SrSiO3 [P-1], (001) surface by band alignment in G0W0 (on r²SCAN's bands) => G0W0 ionization potential of the most stable surface 7.87 eV, EA (G0W0, most stable surface) 0.25 eV
double perovskite strontium yttrium tantalate, (001)-oriented surface by band alignment in G0W0 (on r²SCAN's bands) (remark: from the mean of two faces 1.4 eV apart; about 1.6 eV more on a face of like energy) => G0W0 ionization potential of the most stable surface 6.48 eV, G0W0 electron affinity 0.31 eV
strontium peroxide [No. 62], (201)-oriented surface by band alignment in G0W0 (on r²SCAN's bands) => G0W0 ionization potential of the most stable surface 5.55 eV, G0W0 electron affinity -0.31 eV
Cs₂OHCl [No. 11], (112̄)-oriented surface by band alignment in G0W0 (on r²SCAN's bands) (remark: about 0.4 eV more on a face of like energy; the crystal distorts in a learned potential) => G0W0 ionization potential of the most stable surface 6.32 eV, G0W0 electron affinity -0.63 eV
ordered Sc₀.₁₂₅Al₀.₈₇₅N [No. 8], (001)-oriented surface by band alignment in G0W0 (on r²SCAN's bands) => G0W0 ionization potential of the most stable surface 6.82 eV, EA (G0W0, most stable surface) 0.84 eV
Ba₃Si₂B₆O₁₆ [No. 2], (011)-oriented surface by band alignment in G0W0 (on r²SCAN's bands) => G0W0 ionization potential of the most stable surface 8.83 eV, G0W0 electron affinity 0.07 eV
BaSrHfSnO6 [F-43m], (100) surface by band alignment in G0W0 (on r²SCAN's bands) (remark: from the mean of two faces 1.3 eV apart; the crystal distorts in a learned potential) => G0W0 ionization potential of the most stable surface 6.39 eV, G0W0 electron affinity -0.12 eV
Cs2PrF5 [Pnma], (101) surface by band alignment in G0W0 (on r²SCAN's bands) (remark: 4f levels left out) => G0W0 ionization potential of the most stable surface 9.41 eV, EA (G0W0, most stable surface) -1.07 eV
double perovskite NbTmBa₂O₆, (100)-oriented surface by band alignment in G0W0 (on r²SCAN's bands) (remark: 4f levels left out) => G0W0 ionization potential of the most stable surface 6.05 eV, EA (G0W0, most stable surface) 1.07 eV
Y3GaO6 [Cmc21], (110) surface by band alignment in G0W0 (on r²SCAN's bands) => G0W0 ionization potential of the most stable surface 6.89 eV, EA (G0W0, most stable surface) 0.86 eV
BaSrTi2O6 [Fm-3m], (211) surface by G0W0@r²SCAN, with the vacuum from r²SCAN (remark: the crystal distorts in a learned potential) => G0W0 ionization potential of the most stable surface 6.99 eV, EA (G0W0, most stable surface) 3.57 eV
BaTi4O9 [Pmmn], (001) surface by band alignment in G0W0 (on r²SCAN's bands) => G0W0 ionization potential of the most stable surface 8.43 eV, EA (G0W0, most stable surface) 3.74 eV
yttrium indium oxide [No. 62], (121)-oriented surface by band alignment in G0W0 (on r²SCAN's bands) (remark: about 0.8 eV less on a face of like energy) => G0W0 ionization potential of the most stable surface 7.93 eV, EA (G0W0, most stable surface) 3.13 eV
InSb3O6 [R-3], (11-20) surface by band alignment in G0W0 (on r²SCAN's bands) => G0W0 ionization potential of the most stable surface 6.65 eV, G0W0 electron affinity 2.76 eV
Zn₂BaO₃ [No. 36], (010)-oriented surface by G0W0@r²SCAN, with the vacuum from r²SCAN (remark: about 1.4 eV less on a face of like energy) => G0W0 ionization potential of the most stable surface 6.14 eV, EA (G0W0, most stable surface) 2.21 eV
beta-silver molybdate, (100)-oriented surface by band alignment in G0W0 (on r²SCAN's bands) => G0W0 ionization potential of the most stable surface 7.15 eV, EA (G0W0, most stable surface) 3.64 eV